C on O's site with added H near the interface of amorphous SiO2 on amorphous InGaZnO4 (model 2), a-InGaZnO4 side of interface 1, d = 6.6 Å; HSE (remark: one site in one model; a metastable level; the glass itself may hold the carrier; the passivant doesn't stay bonded at the defect; the defect moves or rebonds away from this site; a nearby site is lower; a lower state of another sort isn't counted; includes a wider rearrangement of the stack; an unsure charge correction; its depth differs with its charge; this method missed its lab check); +5/+4 trap level above the valence band edge of amorphous InGaZnO4 1.69 eV
Sn substituting for Ga, with H added, near the a-HfO2/a-InGaZnO4 interface, a-InGaZnO4 side of interface 1, d = 1.2 Å; HISS (remark: one site in one model; a metastable level in HSE06; the glass itself may hold the carrier; includes a wider rearrangement of the stack; the same calculation in HSE06 missed its lab check); +1/0 trap level above the valence band edge of amorphous InGaZnO4 2.56 eV
C substituting for O, with H added, near the a-Al2O3/a-InGaZnO4 interface, a-InGaZnO4 side of interface 1, d = 2.8 Å; HISS (remark: one site in one model; a metastable level in HSE06; includes a wider rearrangement of the stack; an unsure charge correction; its depth differs with its charge; the same calculation in HSE06 missed its lab check); +4/+3 trap level above the valence band edge of amorphous InGaZnO4 2.47 eV